{"formula": "Ta₂Nb₄In₃C₃", "sg": "C2/c", "xc": "DFT-r2SCAN", "Ta 5d orbital occupancy per atom": 3.9, "mean energy of the filled tantalum 5d states measured from the Fermi level [eV]": -3.39, "Nb 4d orbital occupancy per atom": 4.1, "mean energy of the filled niobium 4d states measured from the Fermi level [eV]": -3.20, "In 5s orbital occupancy per atom": 1.1, "mean energy of the filled indium 5s states measured from the Fermi level [eV]": -6.16}
{"formula": "Zn3Al13", "sg": "Amm2", "xc": "DFT-r2SCAN", "bulk resistivity times mean free path along the axis where the product is largest [×10⁻¹⁶ Ω m²]": 7.43}
{"formula": "Pd₈Au₂Se", "sg": "Imm2", "xc": "DFT-r2SCAN", "Pd 4d orbital occupancy per atom": 9.3, "mean energy of the filled palladium 4d states measured from the Fermi level [eV]": -2.39, "Au 5d orbital occupancy per atom": 9.7, "mean energy of the filled gold 5d states measured from the Fermi level [eV]": -3.86, "Se 4p orbital occupancy per atom": 4.0, "mean energy of the filled selenium 4p states measured from the Fermi level [eV]": -6.23}
{"formula": "YAg3Se3", "sg": "R-3", "xc": "r²SCAN shifted to the HSE06 gap", "index of refraction at 589 nm for light polarized perpendicular to the c-axis": 3.02, "refractive index along the c axis at 589 nm": 3.38}
{"formula": "Y2Nb3Ge4", "sg": "P21/c", "xc": "DFT-r2SCAN", "cell volume per atom [Å3/atom]": 18.9}
{"formula": "RbPuP2S7", "sg": "P21/c", "xc": "DFT-r2SCAN", "μ0M [T]": 0.21}
{"formula": "RbMnH₃", "sg": "P6₃/mmc", "xc": "DFT-r2SCAN", "remark": "With all its spins parallel, the crystal lies 34 meV per spin above this order in r2SCAN, which is far less than in the model. So its spins don't follow the model, and none of these values can be relied on", "average spin moment per Mn atom including induced moments [Bohr magnetons]": 4.69}
{"formula": "TlPa(BO₃)₂", "sg": "C2/c", "xc": "r²SCAN shifted to the HSE06 gap", "direct optical absorption onset E_onset at 1 μm⁻¹ [eV]": 5.01, "calculated blueshift of the absorption onset from the bandgap [eV]": 0.27, "direct optical absorption onset E_onset at 10 μm⁻¹ [eV]": 5.31, "optical absorption coefficient for vertical transitions at a wavelength of 589 nm [per μm]": 0.00, "ideal solar cell efficiency for a 0.5 μm thick absorber with direct absorption only [%]": 0.0}